First-principles data

MnRh2Sb (I4/mmm) by PBEsol+DMFT => largest long-lived d-shell local moment in the paramagnetic state 3.749 μB, maximum equal-time d-shell moment 3.867 μB
trigonal CuNiAl (P3m1, trigonal) by r2SCAN meta-GGA => density of states within about 0.2 eV of the Fermi energy 0.633 states/eV per atom, Voigt–Reuss–Hill shear modulus 63.02 GPa, E_Hill 165.4 GPa, c11 229.1 GPa, c12 110.8 GPa, c13 89.93 GPa
orthorhombic Ga₆AlPSb₆ (Imm2, orthorhombic), (001) plane strained biaxially by -2% by HSE06 hybrid DFT => distance from P to its farthest first-shell neighbor 2.460 Å, out-of-plane strain ε_⊥ for the (001) orientation 1.719 %
trigonal Cd₃HfRh₈ (P3m1, trigonal) by r2SCAN meta-GGA => formation enthalpy -0.24 eV/atom
Ba2LaBiO6 (C2/m) by DFT-LDA => theoretical energy gap 2.08 eV; vs experimental value: optical gap = 1.77 eV (monoclinic double perovskite, powder, diffuse reflectance)
tetragonal ScPd₅In₂ (I4/mmm, tetragonal) by r2SCAN meta-GGA => formation enthalpy -0.69 eV/atom
trigonal CaSnTeO₆ (P312, trigonal), +3% [11̄00] uniaxial strain by HSE06 hybrid DFT => average electron effective mass 0.41 m0
CsKLaBiTe4 (P2/m) by HSE06 hybrid DFT (remark: doubtful) => average electron effective mass 0.24 m0
Mg2PbHg9S6Te6 (Cm) by PET-OMAD-S (machine-learned potential) => formation enthalpy -0.25 eV/atom
trigonal HfTi₂SnS₈ (P3m1, trigonal), at 2 GPa by SCAN+rVV10 => average electron effective mass 0.97 m0
cubic Ti₇GaN₂ (Fm3̄m, cubic) by MACE-MPA-0 (machine-learned potential) => Voigt–Reuss–Hill shear modulus 78.04 GPa, E_Hill 198.8 GPa, c11 230.5 GPa, c12 104.3 GPa, c44 89.96 GPa, ν_H 0.274
orthorhombic CoRuCrO₄ (Imma, orthorhombic) by PBE+U => highest spin magnetic moment among all atomic sites 2.920 μB
HgTe (F-43m) by DFT-LDA => energy difference ΔE with respect to the P42/mnm phase -52.42 meV atom⁻¹
C14H24N2NiO15P4 (C2/c), +1% biaxial strain in the (001) plane by HSE06 hybrid DFT => highest spin magnetic moment among all atomic sites 1.742 μB
rhombohedral Pb₂Sn₂CdS₅ (R3m, rhombohedral) by GGA-PBEsol => formation enthalpy -0.50 eV/atom
rhombohedral Co (R3̄m, rhombohedral) by DFT-LDA => total magnetic moment per atom 1.52 μ_B/atom; vs experimental value: Co (close-packed): saturation moment per atom = 1.7 μB